Stillinger-Weber (force field) run on orthorhombic Hg3SSeTe [Imm2] finished: bulk modulus = 51 GPa
PET-OMat-S (machine-learned potential) run on trigonal NbTi5C6 [P-3m1] finished: bulk modulus = 252 GPa
PBEsol run on cubic MnRuPdAl [F-43m] (remark: not the ground state) finished: bulk modulus = 201 GPa
SevenNet-l3i5 (machine-learned potential) run on trigonal BaTa2S6 [P-31m] finished: bulk modulus = 37 GPa